## Sb monomer at a close-packed step on Ir(100)
transition-state theory on PBEsol with r²SCAN+rVV10's prefactor results
remark: the same calculation in r2SCAN+rVV10 missed its lab check on barriers
rate constant k(25 °C) per path for hops along the step's lower edge: 55 s⁻¹
rate constant k(100 °C) per path for hops along the step's lower edge: 7900 s⁻¹
rate constant k(250 °C) per path for hops along the step's lower edge: 2.3e+06 s⁻¹
rate constant k(400 °C) per path for hops along the step's lower edge: 5.3e+07 s⁻¹

## a single Pd adatom at an A step (with a square microfacet) of Pt(111)
transition-state theory on r²SCAN+rVV10 with PBEsol's prefactor results
remark: this method missed its lab check on barriers; the slab's magnetism may be an artefact
rate constant k(25 °C) per path for hops along the step's lower edge: 49 s⁻¹
rate constant k(100 °C) per path for hops along the step's lower edge: 7800 s⁻¹
rate constant k(250 °C) per path for hops along the step's lower edge: 2.6e+06 s⁻¹
rate constant k(400 °C) per path for hops along the step's lower edge: 6.3e+07 s⁻¹

## isolated W adatom at the A-type step (square microfacet) of Ag(111)
transition-state theory on r²SCAN+rVV10 results
remark: this method missed its lab check on barriers; the adatom is metastable, as it's lower once it enters or rearranges the surface
rate constant k(25 °C) per path for hops along the step's lower edge: 960000 s⁻¹
rate constant k(100 °C) per path for hops along the step's lower edge: 1.8e+07 s⁻¹
rate constant k(250 °C) per path for hops along the step's lower edge: 5.3e+08 s⁻¹
rate constant k(400 °C) per path for hops along the step's lower edge: 3.4e+09 s⁻¹

## single Al adatom at an A-type step on Al(111) with In in every other edge site
transition-state theory on PBEsol with r²SCAN+rVV10's prefactor results
remark: the same calculation in r2SCAN+rVV10 missed its lab check on barriers; the adatom is metastable, as it's lower once it enters or rearranges the surface; the added element's arrangement is assumed
rate constant k(25 °C) per path for hops along the step's lower edge: 4.3e+07 s⁻¹
rate constant k(100 °C) per path for hops along the step's lower edge: 4.4e+08 s⁻¹
rate constant k(250 °C) per path for hops along the step's lower edge: 6.4e+09 s⁻¹
rate constant k(400 °C) per path for hops along the step's lower edge: 2.8e+10 s⁻¹

## Bi monomer at a close-packed step on Nb(110)
transition-state theory on r²SCAN+rVV10 with PBEsol's prefactor results
remark: this method missed its lab check on barriers; the slab's magnetism may be an artefact
rate constant k(25 °C) per path for hops along the step's lower edge: 7000 s⁻¹
rate constant k(100 °C) per path for hops along the step's lower edge: 330000 s⁻¹
rate constant k(250 °C) per path for hops along the step's lower edge: 2.7e+07 s⁻¹
rate constant k(400 °C) per path for hops along the step's lower edge: 3.1e+08 s⁻¹

## Fe monomer at a close-packed step on Au(100)
transition-state theory on PBEsol with r²SCAN+rVV10's prefactor results
remark: the same calculation in r2SCAN+rVV10 missed its lab check on barriers
rate constant k(25 °C) per path for hops along the step's lower edge: 30 s⁻¹
rate constant k(100 °C) per path for hops along the step's lower edge: 5200 s⁻¹
rate constant k(250 °C) per path for hops along the step's lower edge: 1.8e+06 s⁻¹
rate constant k(400 °C) per path for hops along the step's lower edge: 4.8e+07 s⁻¹

## a single W adatom at an A step (with a square microfacet) of Mg(0001)
transition-state theory on r²SCAN+rVV10 results
remark: this method missed its lab check on barriers; the adatom is metastable, as it's lower once it enters or rearranges the surface
rate constant k(25 °C) per path for hops along the step's lower edge: 28000 s⁻¹
rate constant k(100 °C) per path for hops along the step's lower edge: 1.1e+06 s⁻¹
rate constant k(250 °C) per path for hops along the step's lower edge: 6.7e+07 s⁻¹
rate constant k(400 °C) per path for hops along the step's lower edge: 6.6e+08 s⁻¹

## isolated Ti adatom at the A-type step (square microfacet) of Pd(111)
transition-state theory on RPBE with PBEsol's prefactor results
remark: the same calculation in r2SCAN+rVV10 missed its lab check on barriers; the adatom is metastable, as it's lower once it enters or rearranges the surface; the program warned about an electronic state; the slab's magnetism may be an artefact
rate constant k(25 °C) per path for hops along the step's lower edge: 120 s⁻¹
rate constant k(100 °C) per path for hops along the step's lower edge: 17000 s⁻¹
rate constant k(250 °C) per path for hops along the step's lower edge: 4.5e+06 s⁻¹
rate constant k(400 °C) per path for hops along the step's lower edge: 1e+08 s⁻¹

## single Os adatom at a B-type step on Os(0001)
transition-state theory on PBEsol with r²SCAN+rVV10's prefactor results
remark: the same calculation in r2SCAN+rVV10 missed its lab check on barriers
rate constant k(25 °C) per path for hops along the step's lower edge: 1.6e-06 s⁻¹
rate constant k(100 °C) per path for hops along the step's lower edge: 0.0060 s⁻¹
rate constant k(250 °C) per path for hops along the step's lower edge: 70 s⁻¹
rate constant k(400 °C) per path for hops along the step's lower edge: 12000 s⁻¹